Computed values

Compound  Case  Theory  Intrinsic atomic orbital charge on Ag [e]  Mean intrinsic atomic orbital charge per oxalate ligand [e]
[Ag(C₂O₄)₂]³⁻ in aqueous solution  roughly T-shaped, singlet, ligand bound by 3 carboxyl O; ligand, in any protonation state: oxalate  ωB97M-V/SMD//B3LYP-D4 with no outer waters  0.70  -1.85